Calculated properties

Within the mean of r²SCAN and BEEF-vdW, oxygen on a monolayer of Re on Pt on Au(111) at +2% strain is found to have an Ead of O at 1/4 ML coverage of -4.22 eV, an energy of adsorption of additional oxygen from 1/4 up to 1/2 monolayer coverage of -4.30 eV, an incremental adsorption energy of O from 1/2 to 1 ML coverage of -2.07 eV, a perpendicular stretch frequency ν⊥ of O adatoms at 1/4 ML of 373 1/cm and a ΔE_swap of the top two layers with O adsorbed of 0.87 eV atom⁻¹.
O/Ir(111) at +1% strain was studied in PET-MAD (a learned potential), where its Ead of O at 1/4 ML coverage equals -2.79 eV, its energy of adsorption of additional oxygen from 1/4 up to 1/2 monolayer coverage equals -2.44 eV, its incremental adsorption energy of O from 1/2 to 1 ML coverage equals -1.27 eV and its perpendicular stretch frequency ν⊥ of O adatoms at 1/4 ML equals 462 1/cm.
oxygen on Mo(110) at +4% strain was studied in PET-MAD (a learned potential), where its Ead of O at 1/4 ML coverage equals -5.07 eV, its energy of adsorption of additional oxygen from 1/4 up to 1/2 monolayer coverage equals -4.91 eV, its incremental adsorption energy of O from 1/2 to 1 ML coverage equals -4.33 eV and its perpendicular stretch frequency ν⊥ of O adatoms at 1/4 ML equals 444 1/cm.
Within PET-MAD (a learned potential), chemisorbed oxygen on Pt/Cu(111) capped with one monolayer of Cu (+9% strain) is found to have an Ead of O at 1/4 ML coverage of -3.08 eV, an energy of adsorption of additional oxygen from 1/4 up to 1/2 monolayer coverage of -2.06 eV, an incremental adsorption energy of O from 1/2 to 1 ML coverage of -0.64 eV and a perpendicular stretch frequency ν⊥ of O adatoms at 1/4 ML of 405 1/cm.